Calculated properties

formula & symmetry & system & functional & distance from K to Si (the 4 nearest Si) [Å] & stretching force constant between K and Si (the 4 nearest Si) [eV/Å²] \\
\hline
3C-silicon carbide & F$\bar{4}$3m & potassium at the carbon position (KC), defect charge of +3 & r²SCAN & 2.61 & 5.6 \\